DFT results

## baddeleyite-type hafnium oxide, defect pair of an Al substitutional on Hf and a Ta substitutional on Hf, most stable configuration of each charge state
hybrid DFT (HSE06) results
remark: the supercell may bias an open shell's anisotropy; its two charges lie on unlike sites or axes; not checked against measurements
Fermi level above EV at which the stable charge state changes between 0 and -1, for a hydrostatic volume change of -1.5%: 4.913 eV
Fermi level above EV at which the stable charge state changes between 0 and -1, for a hydrostatic volume change of +1.5%: 4.822 eV
Fermi level above EV at which the stable charge state changes between 0 and -1, with -2% biaxial strain in the (001) plane: 4.977 eV
Fermi level above EV at which the stable charge state changes between 0 and -1, with +2% biaxial strain in the (001) plane: 4.801 eV
ε(0/-1) − E_VBM under [100] uniaxial stress at -1% strain: 4.914 eV
ε(0/-1) − E_VBM under [100] uniaxial stress at +1% strain: 4.803 eV

## diamond cubic silicon, defect pair of substitutional Au and substitutional N, most stable configuration of each charge state
hybrid DFT (HSE06) results
remark: the spin is unsure
Fermi level above EV at which the stable charge state changes between +1 and 0, for a hydrostatic volume change of -1.5%: 0.204 eV
Fermi level above EV at which the stable charge state changes between +1 and 0, for a hydrostatic volume change of +1.5%: 0.197 eV
thermodynamic transition level +1/0 above the valence band edge for -2% biaxial strain on (001), in the most stable defect orientation: 0.235 eV
thermodynamic transition level +1/0 above the valence band edge for +2% biaxial strain on (001), in the most stable defect orientation: 0.127 eV
Fermi level above EV at which the stable charge state changes between +1 and 0, for the lowest-energy defect orientation at -1% strain under uniaxial stress along [110]: 0.200 eV
Fermi level above EV at which the stable charge state changes between +1 and 0, for the lowest-energy defect orientation at +1% strain under uniaxial stress along [110]: 0.180 eV

## A-lanthanum oxide, defect pair of a F substitutional on O and a vacancy on the O sublattice, most stable configuration of each charge state
hybrid DFT (HSE06) results
remark: the spin is unsure; the supercell may bias an open shell's anisotropy; not checked against measurements
Fermi level above EV at which the stable charge state changes between -2 and -3, for a hydrostatic volume change of -1.5%: 5.152 eV
Fermi level above EV at which the stable charge state changes between -2 and -3, for a hydrostatic volume change of +1.5%: 5.058 eV
Fermi level above EV at which the stable charge state changes between -2 and -3, with -2% biaxial strain in the (001) plane: 5.228 eV
Fermi level above EV at which the stable charge state changes between -2 and -3, with +2% biaxial strain in the (001) plane: 4.857 eV
Fermi level above EV at which the stable charge state changes between -2 and -3, for the lowest-energy defect orientation at -1% strain under uniaxial stress along [100]: 5.086 eV
Fermi level above EV at which the stable charge state changes between -2 and -3, for the lowest-energy defect orientation at +1% strain under uniaxial stress along [100]: 5.072 eV

## zincblende zinc selenide, vacancy on the Se sublattice, most stable configuration of each charge state
hybrid DFT (HSE06) results
remark: not checked against measurements
Fermi level above EV at which the stable charge state changes between +2 and 0, for a hydrostatic volume change of -1.5%: 1.437 eV
Fermi level above EV at which the stable charge state changes between +2 and 0, for a hydrostatic volume change of +1.5%: 1.716 eV
thermodynamic transition level +2/0 above the valence band edge for -2% biaxial strain on (001), in the most stable defect orientation: 1.363 eV
thermodynamic transition level +2/0 above the valence band edge for +2% biaxial strain on (001), in the most stable defect orientation: 1.639 eV
Fermi level above EV at which the stable charge state changes between +2 and 0, for the lowest-energy defect orientation at -1% strain under uniaxial stress along [110]: 1.484 eV
Fermi level above EV at which the stable charge state changes between +2 and 0, for the lowest-energy defect orientation at +1% strain under uniaxial stress along [110]: 1.582 eV

## beta-gallium oxide (No. 12), defect pair of a Ti substitutional on Ga and a vacancy on the Ga sublattice, most stable configuration of each charge state
hybrid DFT (HSE06) results
remark: the spin is unsure; the supercell may bias an open shell's anisotropy; not checked against measurements
Fermi level above EV at which the stable charge state changes between +1 and 0, for a hydrostatic volume change of -1.5%: 0.600 eV
Fermi level above EV at which the stable charge state changes between +1 and 0, for a hydrostatic volume change of +1.5%: 0.725 eV
Fermi level above EV at which the stable charge state changes between +1 and 0, with -2% biaxial strain in the (001) plane: 0.476 eV
Fermi level above EV at which the stable charge state changes between +1 and 0, with +2% biaxial strain in the (001) plane: 0.785 eV
ε(+1/0) − E_VBM under [100] uniaxial stress at -1% strain: 0.624 eV
ε(+1/0) − E_VBM under [100] uniaxial stress at +1% strain: 0.699 eV

## 4H-SiC (P63mc), Al on Si's site next to Si on C's site, in its lowest form at each charge
hybrid DFT (HSE06) results
remark: not checked against measurements
Fermi level above EV at which the stable charge state changes between +1 and 0, for a hydrostatic volume change of -1.5%: 0.794 eV
Fermi level above EV at which the stable charge state changes between +1 and 0, for a hydrostatic volume change of +1.5%: 0.701 eV
Fermi level above EV at which the stable charge state changes between +1 and 0, with -2% biaxial strain in the (001) plane: 0.572 eV
Fermi level above EV at which the stable charge state changes between +1 and 0, with +2% biaxial strain in the (001) plane: 0.733 eV
ε(+1/0) − E_VBM under [100] uniaxial stress at -1% strain: 0.660 eV
ε(+1/0) − E_VBM under [100] uniaxial stress at +1% strain: 0.726 eV

## cubic boron arsenide, defect pair of As on the B site and As on the B site, most stable configuration of each charge state
hybrid DFT (HSE06) results
remark: not checked against measurements
Fermi level above EV at which the stable charge state changes between +1 and 0, for a hydrostatic volume change of -1.5%: 0.987 eV
Fermi level above EV at which the stable charge state changes between +1 and 0, for a hydrostatic volume change of +1.5%: 0.994 eV
Fermi level above EV at which the stable charge state changes between +1 and 0, for the lowest-energy defect orientation at -1% strain under uniaxial stress along [110]: 0.919 eV
Fermi level above EV at which the stable charge state changes between +1 and 0, for the lowest-energy defect orientation at +1% strain under uniaxial stress along [110]: 0.952 eV

## rhombohedral perovskite lanthanum aluminate, defect pair of a Sr substitutional on La and interstitial H, most stable configuration of each charge state
hybrid DFT (HSE06) results
remark: rough, as the host's stress is far from linear; the supercell may bias an open shell's anisotropy; depends on the cell's size; not checked against measurements
Fermi level above EV at which the stable charge state changes between +1 and 0, for a hydrostatic volume change of -1.5%: 0.120 eV
Fermi level above EV at which the stable charge state changes between +1 and 0, for a hydrostatic volume change of +1.5%: 0.168 eV

## rutile SnO2 (P42/mnm), Fe on Sn's site, in its lowest form at each charge
hybrid DFT (HSE06) results
remark: the supercell may bias an open shell's anisotropy; not checked against measurements
Fermi level above EV at which the stable charge state changes between +1 and 0, for a hydrostatic volume change of -1.5%: 0.697 eV
Fermi level above EV at which the stable charge state changes between +1 and 0, for a hydrostatic volume change of +1.5%: 0.526 eV
Fermi level above EV at which the stable charge state changes between +1 and 0, with +2% biaxial strain in the (001) plane: 0.391 eV
ε(+1/0) − E_VBM under [100] uniaxial stress at -1% strain: 0.637 eV
ε(+1/0) − E_VBM under [100] uniaxial stress at +1% strain: 0.586 eV

## zincblende gallium arsenide, defect pair of a Se substitutional on As and a vacancy on the Ga sublattice, most stable configuration of each charge state
hybrid DFT (HSE06) results
remark: the spin is unsure
Fermi level above EV at which the stable charge state changes between 0 and -1, for a hydrostatic volume change of -1.5%: 0.264 eV
Fermi level above EV at which the stable charge state changes between 0 and -1, for a hydrostatic volume change of +1.5%: 0.278 eV
thermodynamic transition level 0/-1 above the valence band edge for +2% biaxial strain on (001), in the most stable defect orientation: 0.151 eV
Fermi level above EV at which the stable charge state changes between 0 and -1, for the lowest-energy defect orientation at -1% strain under uniaxial stress along [110]: 0.204 eV
Fermi level above EV at which the stable charge state changes between 0 and -1, for the lowest-energy defect orientation at +1% strain under uniaxial stress along [110]: 0.250 eV